Formula  Space group  System  experiment  Theory  Remark  Result
1T-TiTe2  P-3m1  sheet, 3 layers  -  PBE+D3(BJ)  -  cleavage energy E_cl 0.69 J m-2
β-Ag2Te  P21/c  (010) surface, 8.8 Å film  -  PBEsol  -  surface energy σ 0.33 J m-2
Ca6Cu3Al19Sn2  P1  close pair  -  AM05  doubtful: it includes the strain energy of another functional's geometry  binding energy E_b of the defect pair (negative for attraction) 0.416 eV
GaP  R-3m  (0001) surface, 6.3 Å film  GaP (F-43m): ionisation energy = 6.05 eV  PBE  -  VBM depth below vacuum 4.62 eV
trigonal NbMoSe3Te  P3m1  -  -  LAK  doubtful: the average over energy may be far from the value at the Fermi level itself, and can even change the other way  density of electronic states g(E) within roughly 0.4 eV on either side of the Fermi level 0.394 states/eV per atom
hexagonal WMoS2Te2  P-6m2  neutral Mo-on-W antisite, 24 atoms/cell  -  PBE+D3(BJ)  -  mean outward relaxation of the nearest neighbours around the defect 0.003 Å; maximum host-atom displacement Δr_max 0.008 Å
cubic In4N3P  P-43m  Si incorporated on the P sublattice, 1 of 4 replaced  -  LDA  doubtful: it includes the strain energy of another functional's geometry  substitution energy 2.37 eV
trigonal GaBP2  P3m1  (11-20) face, 7.1 Å thin film  -  HSE06@PBE  -  VBM depth below vacuum 5.56 eV
orthorhombic HfTiN2Cl2  Pmm2  two-dimensional (2D) nanosheet, 1 ML  -  PBE+D3(BJ)  doubtful  EA 5.02 eV
ilmenite-type MnNiO3  -  (0001) face, 13.7 Å thin film  -  PBEsol  not the ground state; doubtful: it includes the strain energy of another functional's geometry  surface energy σ 1.03 J m-2
SnSiO4  -  film with its surfaces parallel to the (100) planes, approximately 9 Å thick, indexed in the unit cell of the ordered structure  -  HSE06@PBE  -  VBM depth below vacuum 8.78 eV
hexagonal MnNiAl  P6_3/mmc  -  -  SevenNet-l3i5 (machine-learned potential)  -  single-crystal elastic constant C44 40.16 GPa
orthorhombic Ru3Pt  Imm2  neutral Ru-on-Pt antisite, 36 atoms/cell  -  r2SCAN  -  density of electronic states g(E) within roughly 0.4 eV on either side of the Fermi level 1.024 states/eV per atom
trigonal Hf2MoSiC4  P3m1  B incorporated on the C sublattice (next to 1 Hf and 3 Mo), 1 of 16 replaced  -  PBEsol  -  a-axis lattice constant 3.332 Å; unit-cell edge length c 11.28 Å; avg. dopant–NN distance (4 neighbors) 2.162 Å; per-atom volume change ΔV/V_0 0.796 %
orthorhombic TiTaSi4  Amm2  (010) face, 3.5 Å thin film  -  r2SCAN  -  work function 4.72 eV
triclinic Pb2BiSb3O6S6  P1  -  -  r2SCAN  doubtful  CBM effective mass 0.83 m_e